orthorhombic Mn2HfWO8 (space group No. 65), F_O defect (next to 2 Mn and 1 W), site fraction 1/16 by PBEsol (remark: not the ground state) → total spin moment per cell 17 μ_B, maximum spin magnetic moment on a single atom 3.816 μ_B
tetragonal IrPt (space group No. 129), Cu_Ir defect, site fraction 1/16 by HISS → electronic density of states near the Fermi level (within about 0.4 eV) 0.652 states/eV per atom
Ta2N (space group P-31m), Ru substituting for Ta, 1 in 18 by optB88-vdW → electronic density of states near the Fermi level (within about 0.4 eV) 0.433 states/eV per atom
orthorhombic CaPtGa2 (010) (space group No. 63), slab thickness = 15.1 Å by r²SCAN+SOC → electronic density of states near the Fermi level (within about 0.2 eV) 0.509 states/eV per atom